Calculated properties

## amorphous Si₃N₄ with surface densities of 4.3 NH₂ and 4.3 NH per nm², reaction Ru(chd)(CO)3 → RuC9H8O3(NH2)* (in which the surface's Si-N bond parts, with what it took from the surface in brackets; Ru(chd)(CO)3 = tricarbonyl(1,3-cyclohexadiene)ruthenium) at a full inhibitor layer of acetic acid (bound by AcOH + NH2* → C2H3O2* + NH3; 4.3 per nm²), less one molecule per cell,, cell footprint 1.16 nm², gas pressure set to 10 Pa
transition-state theory on rev-vdW-DF2//r²SCAN+rVV10 results
remark: not checked against measurements; its edge-sharing tetrahedra may be unusually reactive; one patch of a glass that a learned potential made; the slab has a lower form; with estimated vibrations
kB T² d ln k/dT for the reaction from the adsorbed state at 250 °C: 1.35 eV
log10 of the surface reaction rate constant relative to the adsorbed state, k in s⁻¹, T = 250 °C: -2.1
base-10 logarithm of the reverse rate coefficient in s⁻¹ at 250 °C: -0.8
log10(forward TOF / s⁻¹) at 250 °C, without the back reaction: -11.0

## gas-phase ion-pair formation e⁻ + tBuCl → CH3CClCH3⁺ + CH3⁻ + e⁻, parent molecule: tert-butyl chloride
CCSD(T)//ωB97X-D3(BJ) results
remark: not checked against measurements
thermochemical threshold at 0 K: 10.92 eV

## amorphous InGaZnO4 with 6.9 OH per nm², surface In atom (bonded to 4 O, and to 2 F of the adsorbate; 1.3 Å below the adsorbate-free surface's top heavy atom) beside intact adsorbed MoF6, coverage 0.86 per nm²
r²SCAN+rVV10 results
remark: one small patch, and a learned potential made the glass; the surface is metastable, as it has a lower form; at best metastable, as a reacted form is lower; a bond of the surface opens
smallest bond length d(In–O): 2.03 angstrom
longest In–O bond: 2.25 angstrom
shortest In–F bond length to the adsorbate: 2.18 angstrom
length of the longest indium–fluorine bond to the adsorbed species: 2.26 angstrom

## BBB on Mo(321)
rev-vdW-DF2 results
shortest interfacial B–Mo bond, adsorbate B to surface Mo: 2.18 angstrom
largest B-B bond length inside the adsorbate: 1.67 angstrom

## restructured a-HfO₂ with F after adsorption of 1.7 HF molecules per nm², reaction HF(g) → HF(surface, split or whole), surface unit cell of 1.20 nm²
RPBE//r²SCAN+rVV10 results
remark: not checked against measurements; a rebuilt layer, which a real surface needn't reach; one patch of a glass that a learned potential made
avg. reaction energy, zero to current coverage: -0.79 eV
mean ΔE_rxn from 0.8 nm⁻² up to this coverage: -1.26 eV

## clean Ru(0001), inhibitor layer of chlorotrimethylsilane (bound by SiMe3Cl → SiC3H8Cl* + ½ H2), 1.57 nm² surface unit cell
optB88-vdW//r²SCAN+rVV10 results
remark: r2SCAN+rVV10 missed its lab check on layers' densities and losses; a denser layer of further products may form; a molecule has in effect broken; another form might fill its gaps
reaction energy per added molecule from 0.6 to 1.9 per nm²: -1.00 eV

## the gas-phase dissociation BH(OtBu)⁺ → B(OtBu) + H⁺
ωB97M-V//ωB97X-D3(BJ) results
remark: not checked against measurements
E_diss at 0 K: 10.00 eV

## cubic Ir (iridium) [Fm3̄m, #225], shear displacement of 1/6[112̄] across the (111) slip plane, biaxially stretched by 2% in the plane
r2SCAN results
remark: not checked against measurements
unstable stacking-fault energy, relaxed only along the normal: 716 mJ/m²
fraction of the full slip at which the generalized stacking fault energy peaks, relaxed only along the normal: 0.57
ideal shear strength (atoms relaxed only normal to the slip plane): 12.59 GPa
generalized stacking fault energy (GSFE) at the end of the slip path, relaxed only normal to the fault plane: 384 mJ/m²

## Σ11 (113) twin boundary in B20 CoSi
r2SCAN results
nearest-neighbour Co–Co spacing (minimum): 2.59 angstrom
minimum Co-Si distance: 2.15 angstrom
nearest-neighbour Si–Si spacing (minimum): 2.35 angstrom

## clean Cu(111), C atom (in C5H5; bonded to H and 2 C) of the adsorbed product of the step RuCp2 → Ru(C5H5)* + C5H5*, at a coverage of 1.14/nm²
r²SCAN on r²SCAN+rVV10 geometries results
remark: the product may have lower forms
Q_Bader of C (ground state): -0.18 e
final-state partial charge on C from Bader analysis, including the charge of the core hole: -1.23 e
screening electrons gained by the adsorbate with the core hole (Bader count, which overstates charge transfer): 0.73

## orthorhombic Si₂N₂O (disilicon dinitride oxide) [Cmc2₁, #36], Cu_Si center, charge -1, spin 1, about C1 symmetry, nucleus: Cu with 1 O at 1.82 Å and 3 N at 1.87 to 1.91 Å, part of the defect and with the most spin
HSE06 results
remark: transition-metal guests' couplings missed their lab check; much of the isotropic part may be the PAW potential's error; the orbital term is left out, and may be large
A_iso(⁶³Cu): -211 MHz

## gaseous ZrClBr3, name: tribromochlorozirconium
B2GP-PLYP-D3(BJ)//ωB97X-D3(BJ) results
remark: not checked against measurements
first adiabatic ionization energy: 10.41 eV
electron affinity at the fixed neutral geometry: 1.15 eV
adiabatic electron affinity (EA_a): 1.64 eV
vertical detachment energy of the anion: 2.08 eV